the splitting of adsorbed SiH3N(C(CH3)(NCH3))(CH3) into surface-bound SiH3 and N,N'-dimethylacetamidinate fragments on the CsCl-type RuSi(110) face terminated by both ruthenium and silicon (Me-amd: N,N'-dimethylacetamidinate) was studied in optB88-vdW//rev-vdW-DF2 (remark: the same calculation in rev-vdW-DF2 missed its lab check; it probably has a faster way to split), where its forward barrier E_a,fwd, referenced to the adsorbed reactant equals 0.76 eV and its transition-state energy relative to the gas-phase reactant equals -1.46 eV.
Within scalar-relativistic r2SCAN, a free pair of neutral tellurium and bismuth atoms (lowest electronic state found, unrestricted calculation) is found to have a 2M_S at R = 0.4 Å of 3, a 2M_S at R = 0.45 Å of 1, a 2M_S at R = 0.5 Å of 1, a 2M_S at R = 0.6 Å of 1, a 2M_S at R = 0.7 Å of 1 and a 2M_S at R = 0.8 Å of 3.
Mo (molybdenum) [Im-3m] (under uniaxial compression along [111], all other stress components relaxed) was studied in r2SCAN (remark: past the first instability in r2SCAN), where its true compressive stress at 12% compression equals 58.3 GPa, its true compressive stress at 14% compression equals 73.8 GPa, its true compressive stress at 16% compression equals 90.3 GPa, its true compressive stress at 18% compression equals 108.5 GPa, its true compressive stress at 20% compression equals 131.4 GPa and its true compressive stress at 22% compression equals 162.3 GPa.
Within r2SCAN+rVV10, the reaction HfCp(NMe2)3 → Hf(C5H5)(NMe2)2* + NMe2* (HfCp(NMe2)3 = (cyclopentadienyl)tris(dimethylamido)hafnium) at a full inhibitor layer of trichloro(propyl)silane (bound by Si(nPr)Cl3 → SiC3H7Cl2* + Cl*; 2.0 per nm²) on clean (111) surface of copper (in-plane cell area 1.48 nm²) (remark: not checked against measurements; an unconfirmed saddle; the inhibitors move aside, over an unknown barrier) is found to have an E_TS − E(separated reactants) of 0.84 eV, an E_TS − E_IS, with the adsorbed state as initial state (IS) of 1.69 eV and a shift of the transition-state energy by the inhibitor, inhibited less uninhibited surface, each at its best site of 1.62 eV.
one Zn atom on a free-standing octahedral (1T) ZrS2 monolayer missing one S atom from the upper face and a nearest S atom from the lower face (TS for passing through the sheet) was studied in r2SCAN+rVV10 (remark: the spin state depends on the k-mesh), where its m_Hirshfeld(Zn) equals 0.01 Bohr magnetons and its total spin moment M_tot equals 0 Bohr magnetons.
GaMe3 adsorbed on amorphous Si2N2O with 1.7 NH2, 3.4 OH and 3.4 NH per nm² (coverage 0.85 per nm², intact) was studied in r2SCAN+rVV10 (remark: not checked against measurements; one small patch, and a learned potential made the glass; the surface is metastable, as it has a lower form), where its adsorption energy E_ads (negative = exothermic) equals -1.00 eV.
Within r2SCAN, H_i in amorphous InGaZnO4 with a low mass density of 5.53 g/cm³ (H in a hydroxyl, charge state q = -1, hydroxyl O attached to Ga at 1.87 Å and to In at 2.24 Å, next O 1.6 Å from this H) (remark: a learned potential made the glass; this method's wavenumbers just missed their lab check) is found to have a harmonic vibrational frequency of the O-H stretch of 2703 cm^-1, an O–H bond length of 1.019 angstrom and a net Bader charge of H of 0.62 e.
Within scalar-relativistic PBE0, a free pair of neutral titanium and tantalum atoms (lowest state found, referenced to the free atoms) (remark: not checked against measurements) is found to have a two-body interaction energy at 0.7 Å separation of 629.7 eV, a two-body interaction energy at 0.8 Å separation of 362.8 eV and a two-body interaction energy at 0.9 Å separation of 213.1 eV.
Within ωB97M-V/SMD//B3LYP-D4, the aqueous cleavage of the Si-O bond of Si(OSiH3)2(CH3)-OSiH3 (a cluster model of a low-k organosilicate) by H3PO4 with H3O⁺ (3 further explicit waters, etchant at 1 mol/L, its parts already together, direct path with no adduct) (remark: this method missed its lab check) is found to have a gas-phase electronic component of the free-energy barrier at 25 °C of 0.8 kJ mol⁻¹, an implicit solvation contribution to the free energy barrier at 25 °C of 11.7 kJ mol⁻¹, a ZPE correction to the activation free energy at 25 °C of -1.7 kJ mol⁻¹, a thermal enthalpy contribution to ΔG‡ at 25 °C of -0.5 kJ mol⁻¹ and an entropic contribution (−TΔS‡) to the Gibbs free energy of activation at 25 °C of 60.6 kJ mol⁻¹.
Within transition-state theory on rev-vdW-DF2//r2SCAN+rVV10 (no better than guessing on published processes), the initial uptake of bis(tert-butylimido)bis(dimethylamido)molybdenum after the inhibitor (dimethylamino)trimethylsilane (100 Pa; a layer with a one-molecule gap in each cell wherever it stays) on bare Mo(110) versus amorphous SiO2 with 4.1 OH per nm² (precursor at 10 Pa) (remark: this method missed its lab check on sticking probabilities; first steps on ideal surfaces, not a film's selectivity; one patch of a glass that a learned potential made; the slab has a lower form; this approach missed its lab check on selectivity; uptake on Mo(110) may be too high; uptake on SiO2 is rough) is found to have a log10 of the Mo(110)/SiO2 uptake rate ratio at 150 °C of 4.9 and a log10 of the Mo(110)/SiO2 uptake rate ratio at 250 °C of 5.6.
One triplet O2 molecule in amorphous carbon-doped silicon oxide (SiCOH) with a methyl/Si molar ratio of one third (represented by Si30C10O55H30) (at one cell's bottleneck, in a ring of 11 Si and 11 O atoms, centred 1.31 Å from the nearest atom of the undisturbed glass, closest contact O to H 2.35 Å, at the transition state) was studied in r2SCAN+rVV10 (remark: the glass is a bond-switching model; the search can miss sites where the gas takes an electron or reacts), where its Bader charge q_mol of the molecule equals -0.03 e, its spin population on the molecule normalised to that of the free molecule equals 0.99, its internuclear distance of the molecule's bond equals 1.223 angstrom, its maximum host-atom displacement equals 1.38 angstrom and its strain energy of the glass network equals 0.36 eV.
An added F atom (bonded to 1 Si at 1.60 Å; 0.4 Å into the amorphous SiO2 from the Si/SiO2 interface at the channel's upper face) at a Si dangling bond (backed by two Si and one O) with added F (charge 0; 0.2 Å into the Si from the Si/SiO2 interface at the channel's upper face) in a stack of HfO2 on SiO2/Si(001) was studied in HSE06 (remark: one small model of the interface), where its ground-state intrinsic atomic orbital (IAO) charge on the fluorine atom equals -0.54 e.